Calculated properties

compound; space group; system; functional; result
ScIrSb; No. 189; -; GGA-PBEsol; lowest optical phonon frequency at Γ (imaginary shown as negative) -55.07 cm⁻¹
PtAl₂; No. 164; -; PET-OMat-S (machine-learned potential); lowest optical phonon frequency at Γ (imaginary shown as negative) 113.2 cm⁻¹
CdZnSSe; No. 156; -; PW91; lowest optical phonon frequency at Γ (imaginary shown as negative) 51.49 cm⁻¹
Zr₅C₂N₃; No. 166; -; PET-OMat-S (machine-learned potential); lowest optical phonon frequency at Γ (imaginary shown as negative) 96.87 cm⁻¹
ZrO₂; No. 137; -; PET-OMat-S (machine-learned potential); lowest optical phonon frequency at Γ (imaginary shown as negative) 92.17 cm⁻¹
GaAlSb₂; No. 115; -; SevenNet-l3i5 (machine-learned potential); lowest optical phonon frequency at Γ (imaginary shown as negative) 62.03 cm⁻¹
Ti; P6/mmm; +1% biaxial strain in the (10-10) plane; GGA-PBE; lowest optical phonon frequency at Γ (imaginary shown as negative) 130.9 cm⁻¹
ZrSnO₄; No. 65; -; GGA-PBEsol; "lowest optical phonon frequency at Γ (imaginary shown as negative) 118.3 cm⁻¹; average electronic part of the relative permittivity 4.724; orientationally averaged refractive index in the long-wavelength limit 2.173"
Sr2TiPbO6; P4/mmm; -; GGA-PBE; lowest optical phonon frequency at Γ (imaginary shown as negative) -259.9 cm⁻¹
TiTaAl6; Cmmm; -; EAM (force field); lowest optical phonon frequency at Γ (imaginary shown as negative) -52.78 cm⁻¹
Ba₂NF; No. 164; under biaxial strain of +4.5% in the (0001) plane; GGA-PBE; "lowest optical phonon frequency at Γ (imaginary shown as negative) 19.19 cm⁻¹; average electronic part of the relative permittivity 5.778; orientationally averaged refractive index in the long-wavelength limit 2.404"
Al₄PAs₃; No. 8; -; GGA-PBE; "lowest optical phonon frequency at Γ (imaginary shown as negative) 77.24 cm⁻¹; average electronic part of the relative permittivity 9.176; orientationally averaged refractive index in the long-wavelength limit 3.029"
Ba₂CaWO₆; No. 87; -; GGA-PBEsol; "lowest optical phonon frequency at Γ (imaginary shown as negative) 40.71 cm⁻¹; average electronic part of the relative permittivity 4.585; orientationally averaged refractive index in the long-wavelength limit 2.141; optical anisotropy Δn (ne − no) 0.018"
InSb5Al2N8; I-4m2; -; PET-OMat-S (machine-learned potential); lowest optical phonon frequency at Γ (imaginary shown as negative) -249.5 cm⁻¹
YSeH; No. 187; +1.2% [11-20] uniaxial strain; LDA; lowest optical phonon frequency at Γ (imaginary shown as negative) 193.8 cm⁻¹
B₃AlN₂P₂; No. 156; -; MACE-MPA-0 (machine-learned potential); lowest optical phonon frequency at Γ (imaginary shown as negative) 133.1 cm⁻¹